| Crystal | Space group | System | Method | Remark | Result |
|---|---|---|---|---|---|
| H at a regular Si–Si bond near the interface of SiO₂ on Si₀.₅Ge₀.₅(001) held at the Si lattice constant by strain | - | within Si₀.₅Ge₀.₅, 1.6 Å from interface no. 1 | TASK | one site in one model; a metastable level in HSE06; its depth differs with its charge; the same calculation in HSE06 missed its lab check | (+1/0) charge transition level above the VBM of Si₀.₅Ge₀.₅ 0.35 eV; (0/-1) charge transition level above the VBM of Si₀.₅Ge₀.₅ 0.04 eV |
| second intermediate in the aqueous cleavage of the Ge-Ge bond of Ge(GeH3)(OH)2-GeH3 (a cluster model of germanium) by F⁻ | - | 2 further explicit waters, etchant at 1 mol/L, associative path; at this point: with the bond broken and a new group on the center | B3LYP-D4/C-PCM | - | Ge–Ge(leaving group) distance 4.178 Å; Ge–F distance to the incoming group 1.807 Å; angle θ between the newly formed bond and the bond to the leaving group (LG) 98 deg |
| Mo(C₆H₆)₂(NH₃)* → Mo(C₆H₆)₂* + NH₃* on the Mo/N-terminated β-Mo₂N(001) surface | - | - | RPBE//rev-vdW-DF2 | an adsorbate's ring lies on the surface, and has nearly left its metal; no saddle, as the path falls straight to the products; the top lies below the separated reactants or products | barrier along the proposed path, relative to the adsorbed reactant 0.87 eV |
| the aqueous cleavage of the Si-O bond of Si(CH3)(OH)2-OSiH3 (a cluster model of a low-k organosilicate) by OH⁻ | - | 2 further explicit waters, etchant at 1 mol/L, associative path | LC-ωPBE-D3(BJ)/SMD//B3LYP-D4 | this method missed its lab check | Gibbs energy of activation at 25 °C taken as the largest increase from the reactants or any preceding minimum 58.9 kJ/mol; lg(k/s⁻¹) per bond from Eyring theory at 25 °C and c(etchant) = 1 mol/L 2.5 |
| wurtzite AlN with Sr on 8.33% of the cation sites and Si on 8.33% of the cation sites | - | stress-free, one quasi-random Al40Sr4Si4N48 cell, uniform polarization reversal through the layered hexagonal structure | HSE06 on r2SCAN+rVV10 geometries | - | calculated band gap (at the transition state) 3.84 eV |
| amorphous 1:2:1 indium-gallium-zinc oxide | - | O atom (bonded to 1 In and 2 Ga at 1.85 to 2.11 Å), defect-free, melt-quenched sample 7 | LAK on r2SCAN geometries | such values missed their lab check; a learned potential made the glass | oxygen-17 quadrupolar coupling C_Q 4.49 MHz |
| ZnEt2 adsorbed on bare α-Al2O3(1-102) | - | associative (non-dissociative) adsorption at 0.82 nm⁻² | RPBE-D3//r2SCAN+rVV10 | not checked against measurements | electronic adsorption energy ΔE_ads, exothermic negative -1.28 eV |
| amorphous Ga-Zn oxide (Ga:Zn = 1:5) | - | Zn atom (bonded to 4 O at 1.90 to 2.02 Å), defect-free, quenched sample 6 | LAK on r2SCAN geometries | such values missed their lab check; a learned potential made the glass | zinc-67 quadrupolar coupling C_Q 18.4 MHz |
| As vacancy–F complex in the interface region of Al₂O₃ on the In-terminated (001) surface of InAs | - | d = 2.0 Å into InAs, measured from interface 1 (Al₂O₃ on the upper, cation-terminated (001) face of InAs) | HISS | one site in one model; one charge is only metastable; includes a wider rearrangement of the stack; its depth differs with its charge; the same calculation in HSE06 missed its lab check | (+2/+1) charge transition level above the VBM of InAs 0.83 eV; (+2/0) charge transition level above the VBM of InAs 0.80 eV; (+1/0) charge transition level above the VBM of InAs 0.78 eV |
| Li solute atom at a CSL interface of Cu(111) and Ru(0001) | - | substitution at the most compressed Cu site, one solute atom every 0.72 nm², surface cells coinciding 13:12, rotation angle 16.1°, Ru strained -2.7%/-2.7% | r²SCAN | not checked against measurements; an idealized interface, with no sites tried inside the Ru | segregation energy from substitutional solution in bulk copper (negative when the solute is bound) 0.00 eV |
| α-quartz SiO2 | P3221 | Al on Si's site next to interstitial K, charge +1, spin 1/2, about C1 symmetry, nucleus: O with 1 Si at 1.67 Å and 1 Al at 1.79 Å, with the most spin | PBEsol on HSE06 geometries | HSE06, which gave the structure, may spread the hole too far | isotropic ¹⁷O HFCC -23.1 MHz; ¹⁷O anisotropic hfi parameter (A∥ − a)/2 -67.4 MHz; electric quadrupole interaction constant eQV_zz/h of O-17 -5.29 MHz; local spin population from Voronoi analysis 0.433 electrons |
| a-InZnO (In:Zn = 5:1) | - | O atom (bonded to 3 In and 1 Zn; 2.81 Å from the defect) (the higher in shift of 2 such) at an O vacancy with one H 4.1 Å away (charge +1; as H on metal; the missing O was bonded to 4 In; the metals nearest to the vacant site are In at 2.2 Å, In at 2.3 Å, In at 2.5 Å, In at 2.7 Å and Zn at 2.9 Å) | r²SCAN | not checked against measurements; a learned potential made the glass; without the cell's charged background, about 0.2 eV higher per unit of positive charge; with the core hole its sign may differ | ΔEB(O 1s, initial state) with respect to the pristine-film O average 0.45 eV; initial-state oxygen 1s core-electron binding energy minus that of the same atom without the defect 0.07 eV |
| amorphous 1:4:1 indium-gallium-zinc oxide | - | O atom (bonded to 3 Ga; 3.76 Å from the defect) at an O vacancy holding two H (charge 0; as two H on metals; the missing O was bonded to 1 In, 1 Ga and 2 Zn; nearest metals Zn at 1.9 Å, Zn at 2.0 Å, In at 2.2 Å, Ga at 2.3 Å and Ga at 3.6 Å) | r²SCAN | such values missed their lab check; a learned potential made the glass; includes a lasting rearrangement of the glass | oxygen-17 quadrupolar coupling C_Q 6.06 MHz; asymmetry parameter of the nuclear quadrupole interaction 0.60 |
| a-GaZnO (Ga:Zn = 1:1) | - | Ga atom (bonded to 4 O; 3.16 Å from the defect) at an O vacancy holding one H (charge -1; as H on metal; the missing O was bonded to 2 Ga and 1 Zn; nearest metals Ga at 1.9 Å, Zn at 2.1 Å, Ga at 2.6 Å, Zn at 3.0 Å and Zn at 3.1 Å) | r²SCAN | not checked against measurements; a learned potential made the glass; metals trap two of the electrons; without the cell's charged background, about 0.2 eV higher per unit of positive charge; with the core hole its sign may differ | ΔEB(Ga 1s, initial state) with respect to the pristine-film Ga average -0.06 eV; initial-state gallium 1s core-electron binding energy minus that of the same atom without the defect -0.05 eV |
| MFM capacitor at 0 V (ferroelectric: tetragonal P4mm PbTiO₃ (001), both electrodes: Ag (001)) | - | 16 cation planes, TiO₂/PbO terminated (bottom/top), fcc Ag electrodes strained to the film, abrupt monodomain model, P pointing toward the top interface | r2SCAN+rVV10 | not checked against measurements | avg. out-of-plane polar cation–anion offset (bulk) 0.41 Å |
| 4H-SiC | P63mc | B on Si's site next to B on Si's site, 4H polytype, charge -1, C1 symmetry, local vibrational mode: the 2nd highest of 5, mostly of atoms other than the defect's B and B, in a phonon gap | r²SCAN | its lab check passed, but had no case like this | vibrational frequency in the harmonic approximation 710 cm-1; harmonic LVM frequency with the defect's B pair as ¹⁰B–¹⁰B instead of ¹¹B–¹¹B 712 cm-1; harmonic vibrational frequency with carbon-13 substituted for carbon-12 at a neighbouring site 1.66 Å from the defect's boron atom 705 cm-1 |